Simulation summary

Crystal  Symmetry  Case  Method  Remark  Result
interstitial O2 molecule in a-InGaZnO of composition In:Ga:Zn = 2:1:3  -  at a site beside a void where it rests at charge 0 as a triplet O2 molecule, with O bonded to Zn at 2.36 Å, Zn at 2.43 Å, and O bonded to Zn at 2.20 Å, Fermi level at the conduction band minimum, against O2 gas  HISS  a learned potential made the glass; not checked against measurements, and a related check on crystals missed; without dispersion; one site in one model  defect formation energy E^f[X^q] for q = -1 0.89 eV
α-Al2O3  R-3c  lanthanum–carbon defect pair (La_Al–C_O), charge +1, spin 1/2, about C1 symmetry, nucleus: Al with 6 O at 1.83 to 2.03 Å, 2.53 Å from the atom with the most spin  hybrid DFT (HSE06)  this charge is never the stable one; the isotropic part lacks core polarization  smallest-magnitude principal value of the ²⁷Al hyperfine tensor 15.4 MHz; ²⁷Al principal hyperfine constant Aii (middle in magnitude) 16.1 MHz; largest-magnitude principal value of the ²⁷Al hyperfine tensor 20.0 MHz
monoclinic ZrO2  P21/c  tantalum–gallium defect pair (Ta_Zr–Ga_Zr), charge -1, spin 1/2, about C1 symmetry, nucleus: Zr with 7 O at 2.04 to 2.28 Å, 3.42 Å from the atom with the most spin  hybrid DFT (HSE06)  hardly checked against measurements for such a metal; the isotropic part is numerically unsure by about 3 MHz; the isotropic part lacks core polarization  smallest-magnitude principal value of the ⁹¹Zr hyperfine tensor -11.4 MHz; zirconium-91 principal hyperfine coupling (intermediate in magnitude) -12.7 MHz; A(⁹¹Zr) principal value (largest in magnitude) -13.6 MHz
an O vacancy with added H near the interface of orthorhombic Hf0.5Zr0.5O2(100) on amorphous SiO2  -  5.9 Å into the orthorhombic Hf0.5Zr0.5O2 from interface 1  DFT (r2SCAN)  one site in one model; a metastable level in HSE06; the passivant doesn't stay bonded at the defect; its depth differs with its charge; the same calculation in HSE06 missed its lab check  ε(+2/+1) − E_VBM (orthorhombic Hf0.5Zr0.5O2) 0.41 eV
InP  -  oxygen–oxygen defect pair (O_P–O_P), charge +1, spin 1/2, about Cs symmetry, nucleus: In with 1 O at 2.43 Å and 2 P at 2.62 Å, with the most spin  r2SCAN on HSE06 geometries  this charge is never the stable one; the isotropic part lacks core polarization; in a test radical the isotropic part was over 25% off the all-electron value  isotropic part of the ¹¹⁵In hyperfine interaction 4282 MHz; ¹¹⁵In anisotropic HF coupling A_aniso (A∥ = A_iso + 2A_aniso) 81.3 MHz
bare Si(111), with adatoms and rest atoms (2×2)  -  one impact of a neutral 25 eV Ar atom, incident at 0° to the surface normal, trajectory 1.28 Å and 1.35 Å from two Si atoms at depths of 1.3 Å and 1.8 Å below the top respectively, 0 K slab, snapshot at peak projectile force  r2SCAN molecular dynamics  one trajectory, not a mean  total force on the impinging particle 18.2 eV/Å; projectile distance to the closest silicon atom 1.75 Å; depth of the impinging particle referenced to the topmost atom of the host (positive downwards) 0.44 Å; E_kin,proj 13.40 eV
PtSi  Pnma  free-standing 0.98 nm diameter [100] nanowire, 28 atoms per repeat, as Pt14Si14, 300 K, current along the wire  DFT (r2SCAN)  not checked against measurements; partly reconstructed from the ideal cut  G_ball 3.11 G₀; area-specific ballistic conductance G_bal/A 0.320 ×10¹⁵ S/m²; ballistic conductance per unit area relative to bulk 0.702; bulk-normalized conductivity (CRTA, same τ as bulk) 0.398
Bi6 cluster adsorbed on clean RuO2(110)  -  unreacted with the surface  RPBE  the same calculation in r2SCAN+rVV10 missed its lab check; a larger cell may hold a lower, longer shape; the slab's magnetism may be an artefact  relative energy of the upright or heaped isomer with respect to the flat-lying isomer 0.04 eV